Computed values

[r²SCAN] orthorhombic Al₃P₂As (space group Imm2, No. 44): average volume per atom = 21.3 A^3/atom
[PET-MAD-S 1.6 (machine-learned potential)] spinel MgGa2O4 (space group Fd-3m), at 1.5 GPa: average volume per atom = 10.3 A^3/atom
[PET-OMat-S (machine-learned potential)] LaAlSi (space group I41md): average volume per atom = 22.9 A^3/atom
[r²SCAN] ScCu2InO4 (space group C2/m), +0.75% uniaxial strain along [001]: average volume per atom = 13.4 A^3/atom